DFT (PBEsol) run on hydroxylated (-111) surface of monoclinic HfO2 with 2.3 terminal OH/nm² and 2.3 bridging OH/nm², band of the bend of OH bonded to two Hf (the highest in wavenumber of 5 such; one mode per cell) at the reacting site after the step O-H* + TiCl4 → O-TiCl3* + HCl, cell covering 1.3 square nanometres (remark: such values missed their lab check in r2SCAN+rVV10; the product may have lower forms) finished: vibrational frequency in the harmonic approximation = 1139 1/cm